## MgMnIrO₆ (P-31c, #163)
r²SCAN+U results
computed band gap E_g: 0.00 eV

## Cs₂RbScBi₂ (Ibam, #72)
r²SCAN+rVV10 results
conduction-band density-of-states effective mass: 0.36 m0
effective density of states at the conduction band edge at 300 K: 5.4e+18 per cm³
CB1–CB2 separation: 0.21 eV
m_h*: 0.70 m0
effective hole mass for density of states calculations: 1.2 m0
effective density of states in the valence band at 300 K: 3.3e+19 per cm³

## Sc₆C₂OS₃ (C2/m, #12)
DFT (r2SCAN) results
DOS at the Fermi level: 0.30 per eV per atom

## Rh3Bi2As2 (P21/c)
DFT (r2SCAN) results
Rh 4d electron count per atom (filled states): 8.3
barycentre of the filled part of the Rh 4d band referenced to the Fermi energy: -2.99 eV
Bi 6s electron count per atom (filled states): 1.8
barycentre of the filled part of the Bi 6s band referenced to the Fermi energy: -11.28 eV
Bi 6p electron count per atom (filled states): 3.0
barycentre of the filled part of the Bi 6p band referenced to the Fermi energy: -3.44 eV